r²SCAN predicts that F_i in a-Ga2O3 (at a site where it rests at charge -1 as a fluoride ion, with F bonded to Ga at 1.86 Å, Ga at 1.99 Å, Fermi level at the conduction band minimum, against ½F2) (remark: a learned potential made the glass; not checked against measurements; one site in one model) has an E^f (q = -1) of -4.05 eV.
DD-PBE0 predicts that single hydrogen atom at an oxygen vacancy site in amorphous In-Al-Zn oxide, cation ratio In:Al:Zn = 3:1:2 (mean over sites, Fermi level at the conduction band minimum, against ½O2 and ½H2) (remark: a learned potential made the glass; not checked against measurements; some of its traps are shallow in r2SCAN, and may ionise in a larger cell; at some sites another trap is over 1 eV lower) has an E^f (q = -1) of 4.07 eV.
HSE06 (relaxed in HSE06) gives interstitial Cl in amorphous In-Ga-Zn-O with an In:Ga:Zn atomic ratio of 1:4:1 (mean over sites, Fermi level at the conduction band minimum, against ½Cl2) (remark: a learned potential made the glass; not checked against measurements) an E^f (q = -1) of -0.95 eV.
HISS gives Li interstitial near the amorphous HfO2/amorphous In3GaZn2O8 interface (0.3 Å into the amorphous In3GaZn2O8 from interface 2, bonded to 4 O + 1 Zn at charge +1, Fermi level at the VBM of amorphous In3GaZn2O8, against bcc Li) (remark: one site in one model; a hybrid's energy for a metal is a doubtful reference; not checked against measurements) a defect formation energy E_f for q = +1 of -4.92 eV.
HISS predicts that near-interface Ga vacancy in a pseudomorphic Al0.25Ga0.75N/GaN(0001) heterostructure (1.6 Å into the GaN from interface 2, the N face, (000-1), of GaN against Al0.25Ga0.75N, at a site bonded to 4 N, Fermi level at the VBM of GaN, against α-Ga) (remark: one site in one model; the defect moves or rebonds away from this site; a hybrid's energy for a metal is a doubtful reference; not checked against measurements) has a defect formation energy E_f for q = +4 of 4.39 eV, a defect formation energy E_f for q = +3 of 4.86 eV and a defect formation energy E_f for q = +2 of 6.49 eV.
rev-vdW-DF2 gives CHNH2 adsorbed on Al/Cu-terminated θ-CuAl2(101) (remark: this method missed its lab check) an energy of formation from CH4(g), NH3(g) and H2(g) of 1.33 eV.
r²SCAN gives fluorine interstitial (F_i) in amorphous Ga-Zn oxide with Ga:Zn = 1:2 (at a site where it rests at charge -1 as a fluoride ion, with F bonded to Zn at 2.06 Å, Zn at 2.12 Å, Zn at 2.12 Å, Fermi level at the conduction band minimum, against ½F2) (remark: a learned potential made the glass; not checked against measurements; one site in one model) an E^f (q = -1) of -3.64 eV.
r²SCAN predicts that gallium on the hafnium site near the interface of a-HfO2 on a-InGa3Zn2O8 (5.8 Å into the amorphous HfO2 from interface 2, at a site bonded to 7 O, Fermi level at the VBM of amorphous InGa3Zn2O8, against α-Ga and hcp Hf) (remark: one site in one model; not checked against measurements) has a defect formation energy E_f for q = +1 of 6.73 eV and a defect formation energy E_f for q = 0 of 7.46 eV.
RPBE//rev-vdW-DF2 predicts that atomic Al adsorbed on Al/Rh-terminated RhAl(110) precovered with 8.9 O per nm² (1.01 nm² cell) (remark: the same calculation in rev-vdW-DF2 missed its lab check on clean surfaces; the surface itself rearranges; may include a further rebuilding of the surface) has a ΔEf (reference: Al(s)) of -2.07 eV and a change in adsorbate binding energy from the clean surface (positive = weakened, negative = strengthened) of -1.71 eV.
HSE gives Zn interstitial near the amorphous Al2O3/amorphous InGaZn4O7 interface (1.9 Å into the amorphous InGaZn4O7 from interface 1, bonded to 4 O at charge +2, Fermi level at the VBM of amorphous InGaZn4O7, against hcp Zn) (remark: one site in one model; includes a wider rearrangement of the stack; the defect moves or rebonds away from this site; a hybrid's energy for a metal is a doubtful reference; not checked against measurements) a defect formation energy E_f for q = +2 of -4.53 eV.
rev-vdW-DF2 predicts that Al(MeCp)(CH3) adsorbed on Al-terminated D023-ZrAl3(110) (remark: this method missed its lab check; some starts fell apart, so it may be short-lived) has a formation energy w.r.t. Al(s) + CH4(g) + H2(g) of 5.67 eV.
DD-PBE0 predicts that Cl on O's site in amorphous In-Ga oxide (In:Ga = 1:5) (at an O site originally bonded to Ga at 1.87 Å, Ga at 1.91 Å, Ga at 1.92 Å, Fermi level at the conduction band minimum, against ½Cl2 and ½O2) (remark: a learned potential made the glass; not checked against measurements; one site in one model; includes a lasting rearrangement of the glass) has an E^f (q = +1) of 2.65 eV.
HSE gives Cl interstitial near the amorphous Al2O3/amorphous InGa3Zn2O8 interface (1.3 Å into the amorphous InGa3Zn2O8 from interface 2, bonded to 1 Ga + 1 In + 1 Zn at charge +1, bonded to 1 Ga + 1 Zn at charge -1, Fermi level at the VBM of amorphous InGa3Zn2O8, against Cl2 molecules) (remark: one site in one model; includes a wider rearrangement of the stack; the defect moves or rebonds away from this site; not checked against measurements) a defect formation energy E_f for q = 0 of 1.46 eV and a defect formation energy E_f for q = -1 of 2.62 eV.
RPBE//rev-vdW-DF2 gives CH adsorbed on the Al-terminated Ni2Al3(10-11) surface (remark: the same calculation in rev-vdW-DF2 missed its lab check) an energy of formation from CH4(g) and H2(g) of 0.41 eV.
r²SCAN+rVV10//rev-vdW-DF2 gives adsorbed O atom on the Si-terminated (011) surface of IrSi (cell axes b < a < c) carrying 15.3 preadsorbed Si per nm² (1.57 nm² cell) (remark: the same calculation in rev-vdW-DF2 missed its lab check on clean surfaces; the layer is metastable) an energy of formation from H2O(g) and H2(g) of -1.64 eV and a change in adsorbate binding energy from the clean surface (positive = weakened, negative = strengthened) of -1.79 eV.
r²SCAN predicts that interstitial Si atom in the vicinity of the SiO2/Si3N4 interface (1.8 Å into the amorphous SiO2 from interface 1, bonded to 1 N + 2 O + 1 Si at charge +2, bonded to 2 O + 2 Si at charge 0, Fermi level at the VBM of amorphous Si3N4, against Si) (remark: one site in one model; includes a wider rearrangement of the stack; the defect moves or rebonds away from this site; not converged with the cell's size; not checked against measurements) has a defect formation energy E_f for q = +2 of -0.09 eV.
RPBE//rev-vdW-DF2 predicts that the NH2 adsorbate on the CoAl(110) slab with mixed Al–Co termination and a pre-existing adlayer of 6.6 AlCl units per nm² (0.91 nm² cell) (remark: the same calculation in rev-vdW-DF2 missed its lab check on clean surfaces) has an energy of formation from NH3(g) and H2(g) of 0.22 eV and a change in adsorbate binding energy from the clean surface (positive = weakened, negative = strengthened) of 0.34 eV.
HSE06 (relaxed in HSE06) predicts that the Cl dopant at the O site of amorphous Ga-Zn-O with cation ratio Ga:Zn = 1:1 (at an O site originally bonded to Ga at 1.86 Å, Ga at 1.87 Å, Zn at 1.93 Å, Fermi level at the conduction band minimum, against ½Cl2 and ½O2) (remark: a learned potential made the glass; not checked against measurements; one site in one model) has an E^f (q = +1) of 1.89 eV.
r²SCAN predicts that O interstitial near the amorphous ZrO2/amorphous Al2O3 interface (0.9 Å into the amorphous Al2O3 from interface 1, bonded to 2 Al + 1 Zr at charge +2, bonded to 3 Al at charge -2, Fermi level at the VBM of amorphous ZrO2, against O2 molecules) (remark: one site in one model; its depth differs with its charge; not checked against measurements) has a defect formation energy E_f for q = -1 of 2.27 eV.
r²SCAN+rVV10//rev-vdW-DF2 gives Mo(CH3C(CH2)(CH3)N)((CH3)3CN)(N(CH3)2)2 adsorbed on Mo/Si-terminated tetragonal MoSi2(110) (remark: the same calculation in rev-vdW-DF2 missed its lab check) a reaction energy to form it from solid molybdenum and gaseous CH4, NH3 and H2 of 8.84 eV.
optB88-vdW//rev-vdW-DF2 predicts that atomic H adsorbed on Ni-terminated δ-Ni2Si(100) (axes b < a < c) precovered with 15.3 Si per nm² (1.05 nm² cell) (remark: the same calculation in rev-vdW-DF2 missed its lab check on clean surfaces) has a formation energy w.r.t. H2 gas of -0.39 eV and a change in adsorbate binding energy from the clean surface (positive = weakened, negative = strengthened) of -0.18 eV.
r²SCAN+rVV10//rev-vdW-DF2 predicts that CO-precovered Rh(211) (5.6 CO per nm²) with adsorbed RhCl(CO) (1.07 nm² cell) (remark: the same calculation in rev-vdW-DF2 missed its lab check on clean surfaces; an adsorbed state may be short-lived; the slab's lower magnetic state isn't used) has a formation energy E_f with respect to solid rhodium and gaseous CH4, H2O, HCl and H2 of 0.07 eV and a change in adsorbate binding energy from the clean surface (positive = weakened, negative = strengthened) of 0.60 eV.
optB88-vdW//rev-vdW-DF2 predicts that CH2OH on chd-precovered Ru(0001) (1.9 chd/nm²) (1.59 nm² cell, chd: 1,3-cyclohexadiene) (remark: the same calculation in rev-vdW-DF2 missed its lab check on clean surfaces) has an energy of formation from CH4(g), H2O(g) and H2(g) of 0.97 eV.
RPBE//rev-vdW-DF2 predicts that an atomic H adsorbate on the Si termination of NiSi2(111) after preadsorption of Ni to an areal density of 13.0 atoms/nm² (1.15 nm² cell) (remark: the same calculation in rev-vdW-DF2 missed its lab check on clean surfaces) has a formation energy w.r.t. H2 gas of 0.02 eV and a change in adsorbate binding energy from the clean surface (positive = weakened, negative = strengthened) of 0.24 eV.
RPBE//rev-vdW-DF2 predicts that Al(CH3)2 adsorbed on Al-terminated γ-TiAl(110) precovered with 17.5 Al per nm² (1.37 nm² cell) (remark: the same calculation in rev-vdW-DF2 missed its lab check on clean surfaces; an adsorbed state may be short-lived) has a formation energy w.r.t. Al(s) + CH4(g) + H2(g) of 1.25 eV and a change in adsorbate binding energy from the clean surface (positive = weakened, negative = strengthened) of 0.13 eV.
r²SCAN predicts that the C interstitial near the Al2O3/4H-SiC(0001) interface (4.0 Å into the amorphous Al2O3 from interface 2, the C face, (000-1), of 4H-SiC against Al2O3, bonded to 1 Al + 2 O at charge +2, bonded to 5 Al at charge -4, Fermi level at the VBM of 4H-SiC, against graphite) (remark: one site in one model; includes a wider rearrangement of the stack; not converged with the cell's size; not checked against measurements) has a defect formation energy E_f for q = -2 of 7.14 eV.
optB88-vdW//rev-vdW-DF2 gives Ti(HN(CH3)2)(N(CH3)2)Cp(NH) adsorbed on N/Ti-terminated TiN(100) (remark: the same calculation in rev-vdW-DF2 missed its lab check; some starts fell apart, so it may be short-lived) a reaction energy to form it from solid titanium and gaseous CH4, NH3 and H2 of 5.34 eV.
HSE predicts that a vacancy on the C sublattice near the nitrided SiO2/4H-SiC interface on the polar faces (0.8 Å into the 4H-SiC from interface 2, the C face, (000-1), of 4H-SiC against nitrided SiO2, at a site bonded to 1 O + 3 Si, Fermi level at the VBM of 4H-SiC, against graphite) (remark: one site in one model; not checked against measurements) has a defect formation energy E_f for q = +1 of -0.21 eV, a defect formation energy E_f for q = 0 of 0.54 eV, a defect formation energy E_f for q = -1 of 3.86 eV and a defect formation energy E_f for q = -2 of 7.29 eV.
HSE gives O interstitial near the amorphous HfO2/amorphous InGaZn4O7 interface (1.0 Å into the amorphous InGaZn4O7 from interface 2, bonded to 2 O at charge +2, bonded to 2 Hf + 1 Zn at charge -2, Fermi level at the VBM of amorphous InGaZn4O7, against O2 molecules) (remark: one site in one model; the defect moves or rebonds away from this site; not checked against measurements) a defect formation energy E_f for q = 0 of 0.74 eV.
HSE gives an O vacancy near the interface of amorphous La2O3 on amorphous SiO2 (3.3 Å into the amorphous SiO2 from interface 1, at a site bonded to 2 Si, Fermi level at the VBM of amorphous La2O3, against O2 molecules) (remark: one site in one model; not converged with the cell's size; not checked against measurements) a defect formation energy E_f for q = -2 of 13.67 eV.
RPBE//rev-vdW-DF2 predicts that [CH3][N]1[Si]2[N]([CH3])[C]12[CH3] adsorbed on Ni(111) (remark: the same calculation in rev-vdW-DF2 missed its lab check) has a formation energy referenced to gas-phase CH4, NH3, SiH4 and H2 of 3.93 eV.
HISS gives a Si vacancy near the interface of nitrided SiO2 on Si(110) (2.7 Å into the Si from interface 1, at a site bonded to 4 Si, Fermi level at the VBM of Si, against Si) (remark: one site in one model; not checked against measurements) a defect formation energy E_f for q = -1 of 5.04 eV.